DFT results

compound & symmetry & case & theory & formation energy ΔE_f with the Fermi level at the center of the bandgap [eV] \\
\hline
Ag2B2SeS3 & C2, monoclinic & missing boron atom (v_B), defect formation energy minimized over growth conditions & r2SCAN with HSE06 band edges & 0.08 \\